DFT (PBEsol) run on CoRh (P-6m2) finished: E_f = 0.07 eV per atom